First-principles data

Within r2SCAN ΔSCF on r2SCAN+rVV10 geometries, a C atom (bonded to 3 H and N; one of 3 alike) of intact adsorbed NMe3 on distorted, bare (100) slab of cubic TaN (adsorption density 0.65 nm⁻²) (remark: not checked against measurements; the thin slab distorts; the surface is metastable, as it has a lower form; the slab is probably too thin, so it may be 0.4 eV off; the hole is probably overscreened in this small cell) is found to have a core-level C 1s binding-energy shift (relative to C bonded to 3 H and N in gaseous NMe3, after adding the adsorbate-free surface's work function) of -1.13 eV and a final-state (screening) part of the C 1s shift (relative to C bonded to 3 H and N in gaseous NMe3, after adding the adsorbate-free surface's work function) of -2.39 eV.
Within LAK ΔSCF on r2SCAN geometries, a hydroxyl's O at an O vacancy holding two H (charge +2) in amorphous In-Ga-Zn oxide (In:Ga:Zn = 2:1:3) (remark: a learned potential made the glass; without the cell's charged background, about 0.2 eV higher per unit of positive charge; some sites include a lasting rearrangement of the glass) is found to have a core-level O 1s binding-energy shift (relative to its element's mean in the defect-free film, mean over 7 sites) of 1.67 eV, a core-level O 1s binding-energy shift (relative to its element's mean in the defect-free film, lowest of 7 sites) of 1.21 eV and a core-level O 1s binding-energy shift (relative to its element's mean in the defect-free film, highest of 7 sites) of 2.11 eV.
Al on Hf's site next to In on Hf's site in monoclinic HfO2 (P21/c) (charge -1, spin 1/2, about C1 symmetry) was studied in r2SCAN on HSE06 geometries (remark: this charge is never the stable one), where its net spin on all the Al atoms equals -0.01 electrons, its net spin on all the Hf atoms equals -0.02 electrons, its net spin on all the In atoms equals 0.01 electrons and its net spin on all the O atoms equals 1.02 electrons.
Within optB88-vdW//rev-vdW-DF2, the reaction Rh(cod)(Cp)* → Rh(cyclo[CCHCHCHCH])(cod)* + H* on Rh(211) precovered with 7.9 NH per nm² (1.78 nm² cell, cod: 1,5-cyclooctadiene) (remark: the same calculation in rev-vdW-DF2 missed its lab check on clean surfaces' barriers; it binds differently on the clean surface) is found to have an energy of the transition state less that on the clean surface, both relative to the gas of 2.23 eV.
La on Hf's site next to La on Zr's site in HfZrO4 (Pc) (polar orthorhombic phase, Hf and Zr in alternate (001) planes, charge 0, atom: Hf with 7 O at 2.03 to 2.31 Å, 3.6 Å from the defect) was studied in HSE06 ΔSCF on r2SCAN geometries (remark: such values missed their lab check, which had only other elements; the frozen core may make Hf's shifts 10 to 20% too large), where its core-level Hf 4f binding-energy shift (relative to the perfect crystal) equals -0.32 eV.
Within RPBE ΔSCF on r2SCAN+rVV10 geometries, a surface Cu atom (bonded to 9 Cu, and to O of the adsorbate; 0.1 Å above the adsorbate-free surface's top heavy atom; one of 3 alike) beside intact adsorbed Ge(OMe)4 on clean Cu(111) (adsorption density 1.14 nm⁻²) (remark: its lab check passed, but had no case like this; at best metastable, as a reacted form is lower) is found to have a core-level Cu 2p3/2 binding energy (from the Fermi level, calibrated to one measured line) of 932.39 eV and a core-level Cu 2p3/2 binding-energy shift (relative to the substrate's own line) of -0.42 eV.
Within r2SCAN+rVV10, a freestanding (0001)-oriented film of wurtzite AlN (P63mc, 2 cation layers thick) (2×2 surface unit cell (33 Å²) with 3 each of OH⁻ and H⁺ adsorbed on the positive and negative sides, respectively) (remark: not checked against measurements; it may have no barrier to the lower form; only metastable) is found to have a mean bond length in cation layer 1 (counted from the polarization's positive face) of 1.879 Å and a mean bond length in cation layer 2 (counted from the polarization's positive face) of 1.878 Å.
Within DFT-r2SCAN, BAs (F-43m) at 6.25% S occupancy of the As site (2.3×10²¹ S atoms per cm³) (periodically doped with neutral impurities, r2SCAN cell parameters from before doping) (remark: the same calculation in HSE06 missed its lab check) is found to have a change from spin-orbit coupling in the optical effective mass (undoped host with as many electrons in rigid bands) of 0.0 %.
An O atom (bonded to 2 In, 1 Ga and 1 Zn; 4.00 Å from the defect) at interstitial H (charge -1; as H on metal; nearest metals In at 1.9 Å, In at 2.0 Å, Zn at 2.7 Å, Ga at 2.9 Å and In at 3.4 Å) in amorphous In-Ga-Zn-O (In:Ga:Zn = 3:1:1) was studied in DFT-r2SCAN (remark: such values missed their lab check; a learned potential made the glass; usually not the lowest form at this charge), where its quadrupole coupling C_Q of ¹⁷O equals 2.69 MHz and its field-gradient asymmetry η equals 0.70.
Within RPBE//rev-vdW-DF2, Mo(CH2CHCHCH2)3(ads) → Mo(CH2CHCHCH2)2(CH2CHCHCH)(ads) + H(ads) on Mo(110) at an O precoverage of 11.4 nm⁻² (cell cross-section 1.75 nm^2) (remark: the layer has a lower arrangement that the search missed; a lower path may have been missed) is found to have an activation barrier from the adsorbed reactant of 0.89 eV.
Within PBEsol on r2SCAN geometries, Pd migration by the interstitial mechanism in NbSi2 (P6222) (remark: not checked against measurements) is found to have a migration barrier (along [100]) of 1.28 eV, a migration barrier (in all three dimensions) of 1.72 eV and a solution energy at the highest saddle (against bulk Pd) of 3.94 eV.
Within HSE06//r2SCAN+rVV10, the surface of amorphous InGaZnO4, initially clean, with HBr adsorbed at an areal density of 6.0 nm⁻² (1.16 nm^2 surface supercell) (remark: a rebuilt layer, which a real surface needn't reach; one patch of a glass that a learned potential made) is found to have a lowest unoccupied level of the slab's upper half (relative to vacuum) of -5.15 eV.
Within DFT-r2SCAN, an extra Co atom in densified amorphous SiO2 (charge +3, mean over cells' lowest sites) (remark: this method missed its lab check; the glass is a bond-switching model; charge or spin leaves the guest in some cells) is found to have a distance from Co to its nearest atom of 1.89 Å.
Within TASK on r2SCAN geometries, selenium-doped BAs (F-43m) with a dopant concentration of 5.7×10²⁰ atoms/cm³ (1.56% of the arsenic replaced) (periodic dopants in the neutral charge state, lattice vectors of the r2SCAN-relaxed undoped host, spin-orbit effects omitted) (remark: the same calculation in HSE06 missed its lab check) is found to have a calculated change in the band gap on doping (between the host-like band edges) of -0.028 eV.
Within PBEsol (partly with r2SCAN force constants) + T-matrix and Boltzmann transport, W on C's site in 4H-SiC (P63mc) (4H polytype, hexagonal (h) C site, charge +2, W relaxed off the site, like an interstitial beside a vacancy, no free-carrier scattering, 1e20 defects/cm³) (remark: the same calculation in r2SCAN missed its lab check on dopants that give free carriers; the defect's scattering is probably a little low; from a small supercell, whose images affect the defect strongly) is found to have a mean phonon-defect scattering rate from the force-constant change alone (2 THz) of 1.2 ns⁻¹, a mean phonon-defect scattering rate from the force-constant change alone (3 THz) of 10 ns⁻¹, a mean phonon-defect scattering rate from the force-constant change alone (4 THz) of 170 ns⁻¹, a mean phonon-defect scattering rate from the force-constant change alone (6 THz) of 110 ns⁻¹, a mean phonon-defect scattering rate from the force-constant change alone (8 THz) of 190 ns⁻¹ and a mean phonon-defect scattering rate from the force-constant change alone (12 THz) of 200 ns⁻¹.
solid Dy(hfac)3(C4H6N2)2 (C4H6N2 has SMILES Cn1ccnc1) (molecular crystal, sp. gr. C2/c, Z_prim = 2, one ordered configuration of the disordered crystal) was studied in rev-vdW-DF2 (remark: this method missed its lab check on differences between like compounds; the volume may be wrong, to judge by measurements), where its change in zero-point energy on sublimation equals -6.6 kJ/mol.
Within r2SCAN+rVV10, the reaction Mg-O-H* + ZnEt2 → Mg-O-ZnEt* + C2H6 (next cycle's ligand exchange; following O-H* + MgCp2 → O-Mg(C5H5)* + CpH and then O-Mg(C5H5)* + H2O → O-Mg(OH)* + CpH; the grafted Mg is bonded to two O and one OH of the surface) on α-cristobalite SiO2(101) with 4.9 single silanols per nm² (1.63 nm² cell) (remark: other bonds change too; the starting surface has a lower form) is found to have a length of the new Zn-O bond in the product of 1.93 Å.
In-site Au in InAl7N8 (Cm, No. 8) (chemically ordered alloy) was studied in DFT-r2SCAN, where its Bader charge of the Au atom (defect charge +2) equals 0.76 e, its Bader charge of the Au atom (defect charge +1) equals 0.63 e, its Bader charge of the Au atom (defect charge 0) equals 0.47 e, its Bader charge of the Au atom (defect charge -1) equals 0.25 e and its Bader charge of the Au atom (defect charge -2) equals -0.03 e.
the reaction Al(hfac)* → Al* + hfac* on Al-terminated θ-CuAl2(001) precovered with 8.2 F per nm² (1.83 nm² cell, hfac: hexafluoroacetylacetonate) was studied in harmonic transition-state theory on rev-vdW-DF2 (remark: this method missed its lab check on clean surfaces' barriers; the surface itself rearranges; the barrier may be too high, as the path starts above the reactants' lowest state; the layer rearranges into a higher form than its reference, and a lower one may exist; may include a further rebuilding of the surface), where its log10 of the forward rate constant in s⁻¹ (200 °C) equals -1.9, its log10 of the forward rate constant in s⁻¹ (300 °C) equals 0.6 and its log10 of the forward rate constant in s⁻¹ (400 °C) equals 2.3.
Within DFT-r2SCAN, the recoil ejection of WCl2 from the surface of initially clean W(110) with 4.7 Cl atoms added per nm² (kick along the outward normal to the group WCl2 as a whole with ligands that it shared with its neighbours, which has 10 W-W and 4 Cl-W bonds to the surface and whose W lies 1.83 Å below the highest atom, 0.85 nm² cell at 0 K) is found to have a mean length of its W-W bonds to the surface (before the kick) of 2.93 Å, a mean length of its Cl-W bonds to the surface (before the kick) of 2.52 Å, a mean W-Cl bond length within the group (before the kick) of 2.62 Å, a total Bader charge of the group (before the kick) of -0.95 e, a Bader charge of the kicked W (before the kick) of 0.23 e and a mean Bader charge of the W bonded to it (before the kick) of 0.11 e.
Within B2GP-PLYP-D3(BJ)//ωB97X-D3(BJ), the fragmentation of an isolated Fe(C6H6)(C4H6) molecule into Fe(C4H6)⁻ and C6H6 upon electron attachment (ligand: butadiene) (remark: not checked against measurements; the double hybrid and the other functionals disagree; a ground state's spin is unsure) is found to have a thermochemical threshold energy at 0 K of 2.95 eV.
Within r2SCAN+rVV10, a surface N atom (bonded to 2 Si, and to Si of the adsorbate; 0.3 Å below the adsorbate-free surface's top heavy atom) beside reacted Si2Cl6 (split into Cl4Si2 (on N and Si) and 2 × Cl (on Si)) on bare (0001) face of beta-Si3N4 (adsorption density 0.67 nm⁻²) (remark: the surface is metastable, as it has a lower form; other products may be lower) is found to have a shortest bond length N-Si of 1.72 Å, a longest bond length N-Si of 1.75 Å and a bond length N-Si (to the adsorbate) of 1.81 Å.
Al-site Ge complexed with Al-site La in alpha-aluminum(III) oxide (charge 0, spin 1/2, about C1 symmetry, nucleus: Al with 6 O at 1.80 to 2.01 Å, 3.03 Å from the atom with the most spin) was studied in DD-PBE0 on HSE06 geometries (remark: this charge is never the stable one), where its quadrupole coupling eQVzz/h of ²⁷Al equals 5.81 MHz and its net spin on the atom (in its Voronoi cell) equals -0.001 electrons.
The etch step F2(g) → F (on a further Si) + F (on the site's own Si), with the surface's Ge-Si and Si-Ge parted (the first reaction of F2 near the Si-Si back bond of (*Ge)(*Si)SiF2; once the site has reacted with 1 F2) on (100)-oriented Si0.5Ge0.5 with a 2×1 surface whose dimer atoms each carry one F (at a site with one Si that starts bonded to F at 1.59, F at 1.59, Si at 2.34 and Ge at 2.38 Å, 1.22 nm² cell) was studied in HSE06-D3(BJ)//r2SCAN+rVV10 (remark: r2SCAN+rVV10 missed its lab check on barriers; another bond may react more easily; one random arrangement of the alloy; the saddle may be that of another motion), where its activation barrier (from the adsorbed state) equals 0.05 eV, its transition-state energy (relative to the separated reactants) equals 0.04 eV, its reverse barrier equals 6.94 eV and its overall barrier (largest rise from any state to a later one) equals 0.05 eV.